pristine InP(110), etch step *PH + HF(g) → F (on 1 In) + *PH-H (HF splitting its H-F bond; once the site has reacted with 1 HF), A_cell = 1.47 nm² by r2SCAN+rVV10 -> equilibrium length of the product's new P-H bond 1.42 Å